Crystal	Case	Functional	Remark	net Rh loading per cycle at T = 100 °C [atoms/nm²]
thermal ALD of Rh on Rh(111) using Rh(CH$_{2}$CHCH$_{2}$)(CO)$_{2}$ and HCHO	doses: 10 Pa for 2 s then 100 Pa for 10 s, with 5 s purges	a mean-field microkinetic model on r2SCAN+rVV10//rev-vdW-DF2 (worse than guessing on published processes)	this model missed its lab check; the model has no sink for the precursor's carbon, so any that stays limits growth; the slab's lower magnetic state isn't used; no growth of Rh, with solid C favoured; that may be false, as this functional puts deposition too far uphill	0.023